## YP$_{2}$ [P6/mmm]
LDA results
mean density of states in a window of roughly ±0.2 eV centred on E$_{F}$: 0.376 states/eV per atom
average Fermi velocity: 9.282 10⁵ m/s